Ga$_{2}$AlAsSb$_{2}$ in I$\bar{4}$m2, tetragonal was studied in PET-OMat-S (machine-learned potential) (remark: without LO-TO splitting), where its highest zone-center phonon frequency equals 228 cm-1.